Calculated properties

cubic NaLiBa2F6 in Fm-3m
functional: DFT-r2SCAN
r2SCAN-calculated ε_inf: 2.44